DFT results

1. RuIrO4 (P-42_1m): PBEsol formation energy from the elements -1.04 eV atom⁻¹
2. Tl3Al3Se5Te (Cm): r2SCAN+D3(BJ) formation energy from the elements -0.55 eV atom⁻¹
3. Mg2Zn2SiGeO8 (Imm2): PBEsol+D3(BJ) (remark: doubtful: it includes the strain energy of another functional's geometry) formation energy from the elements -2.23 eV atom⁻¹
4. magnesium orthostannate (Pbam): PBE formation energy from the elements -2.21 eV atom⁻¹
5. AuCuSn8 (C222): r2SCAN (remark: doubtful: it includes the strain energy of another functional's geometry) formation energy from the elements 0.09 eV atom⁻¹
6. LiNbO3-type ZnSnO3 (R3c): r2SCAN formation energy from the elements -1.81 eV atom⁻¹
7. ZrSeTe (P3m1): WC (remark: doubtful: it includes the strain energy of another functional's geometry) formation energy from the elements -1.12 eV atom⁻¹
8. β-GaS (P63/mmc), sheet, 1 layer: PBE+D3(BJ) formation energy from the elements -0.67 eV atom⁻¹